crystal  symmetry  functional  energy of formation [eV per atom]
HgPt3Al8  Pm-3m  MACE-MPA-0 (machine-learned potential)  -0.67